First-principles data

| compound | symmetry | theory | result |
|---|---|---|---|
| C2In2TiZr3 | P3m1 | r2SCAN+SOC | density of states N(E) averaged over approximately EF ± 0.2 eV 0.272 states/eV per atom |
| AuGaMg2Pt | C2/c | SG4 | atomic volume 17.9 Å³/atom |